First-principles data

Crystal, Symmetry, System, Method, Remark, Result, measured
chalcopyrite copper indium selenide (110), I-42d, 8.3 Å thick, DFT-PBE, -, electron affinity 4.41 eV, "CuInSe2 (chalcopyrite, I-42d): electron affinity = 4.6 eV (p-type)"
zinc-blende hafnium(IV) carbide (110), -, 3.6 Å thick, revTPSS, doubtful: it includes the strain energy of another functional's geometry, surface energy 2.04 J/m2, "HfC (phase not stated): mean surface energy = 1.825 J/m² (1773 K, multiphase equilibrium)"
body-centered cubic columbium, -, -, rev-vdW-DF2, -, density of states within about 0.2 eV of the Fermi level 1.480 states/eV per atom; mean Fermi velocity 5.727 10⁵ m/s, -
InSc₃N₄, Cmmm, -, r2SCANh, -, calculated widest gap near the Fermi level 1.791 eV; calculated gap between filled and empty levels 1.791 eV, -